Within r²SCAN, Al2 Ca1 Li2 Mg1 N4 [P21, no. 4] is found to have a r2SCAN electronic dielectric constant of 4.68.
B3 Be2 Cu3 Te8 [P2221, no. 17] was studied in r²SCAN, where its r2SCAN electronic dielectric constant equals 9.94.
Ca1 Mg1 Te2 [Fd-3m, no. 227] was studied in r²SCAN, where its r2SCAN electronic dielectric constant equals 6.61.
Within r²SCAN, Be2 Se1 Te1 [Pna21, no. 33] is found to have a r2SCAN electronic dielectric constant of 6.30.
Within r²SCAN, Cd1 F4 Hg1 [P4/mmm, no. 123] is found to have a r2SCAN electronic dielectric constant of 2.99.
Within r²SCAN, Ca4Au2Se3 [P-3m1] is found to have a r2SCAN electronic dielectric constant of 7.96.
Ge1 S1 Se1 [P21/c, no. 14] was studied in r²SCAN, where its r2SCAN electronic dielectric constant equals 5.42.
Within r²SCAN, Ag3 Al5 S9 [Cc, no. 9] is found to have a r2SCAN electronic dielectric constant of 5.20.
O7 Y2 Zr2 [Fd-3m, no. 227] was studied in r²SCAN, where its r2SCAN electronic dielectric constant equals 4.37.
Within r²SCAN, Al1 Ge1 Te1 [R-3m, no. 166] is found to have a r2SCAN electronic dielectric constant of 8.98.
Li2 Mg1 P2 Zn1 [I-42d, no. 122] was studied in r²SCAN, where its r2SCAN electronic dielectric constant equals 7.38.
Lu4 N17 Na2 P1 Si8 [P1, no. 1] was studied in r²SCAN, where its r2SCAN electronic dielectric constant equals 4.40.
Within r²SCAN, C1 Mg1 N2 [I-42d, no. 122] is found to have a r2SCAN electronic dielectric constant of 4.60.
Cu12 K3 Rb1 Se8 [Pm, no. 6] was studied in r²SCAN, where its r2SCAN electronic dielectric constant equals 8.28.
As1 Li1 O6 W1 [P42nm, no. 102] was studied in r²SCAN, where its r2SCAN electronic dielectric constant equals 4.99.
Within r²SCAN, Nb2O5 [Pmmn] is found to have a r2SCAN electronic dielectric constant of 4.83.